DFT-HSE06 predicts that Al2 Cs1 Ga1 Ge1 Ir4 (P4/nmm) has a computed band gap of 0.00 eV. OFR2 predicts that C40 Si39 Ti1 (Cm) has a density of 3.21 g/cm³. DFT-r2SCAN gives the (02-1) surface of Co1 Ni7 Si8 (P-1) (nonmagnetic calculation) a work function of 4.97 eV. r2SCAN+rVV10 predicts that NdFeSi (P4/nmm) has an energy of formation of -0.50 eV per atom.